Simulation summary

We ran CHGNet 0.3.0 (machine-learned potential) on SnGe (#194) (remark: doubtful: it relaxed to a cell whose proportions differ from the given one's by over 8%) and found that its V/N is 30 Å³ per atom.
We ran DFT (r2SCAN) on AgAuAl₂ (#2) and found that its V/N is 17 Å³ per atom.
When FeRu₂B₃ (#155) is calculated with hybrid DFT (HSE06), the V/N is 9 Å³ per atom.
When InGaTeS5 (P1) is calculated with SevenNet-l3i5+D3(BJ) (machine-learned potential), the V/N is 26 Å³ per atom.
We ran PET-MAD-S 1.6 (machine-learned potential) on ScHfCu (#129) and found that its V/N is 19 Å³ per atom.
We ran DFT (PBEsol) on Zr₂Ta₂MoC₅ (#44) and found that its V/N is 11 Å³ per atom.
We ran DFT (r2SCAN) on Hf₃MnIr₂ (#123) and found that its V/N is 17 Å³ per atom.
We ran CHGNet 0.3.0 (machine-learned potential) on In₂AlN₃ (#164) and found that its V/N is 11 Å³ per atom.